Cs2Hg3Sn2S8 (P-1): theory against experiment

Density
- calculated, DFT-r2SCAN: 4.942 g/cm³
- calculated, r²SCAN+rVV10: 5.19 g/cm³
- calculated, DFT-HSE06: 4.7 g/cm³
- measured: 5.207 g/cm³ (triclinic, from X-ray cell)